## a-Al$_2$O$_3$ slab with 7.2 surface OH per nm², reaction [C2H3O2]* + Mo(PhEt)2 → [C2H3O2]Mo(PhEt)* + PhEt (Mo(PhEt)2 = bis(ethylbenzene)molybdenum) at a full inhibitor layer of acetic acid (bound by AcOH + OH* → C2H3O2* + H2O; 5.4 per nm²), less one molecule per cell,, simulation cell cross-section 1.11 nm²
r2SCAN+rVV10 results
remark: an unconfirmed saddle; one patch of a glass that a learned potential made; the reference layer relaxed to a lower form; the slab has a lower form
Mo–O distance of the forming or breaking bond in the activated complex: 2.62 Å
r$_{TS}$(Mo–C), shortest of 6 reacting contacts: 2.26 Å
transition-state Mo···C separation, maximum of 6 reacting pairs: 2.98 Å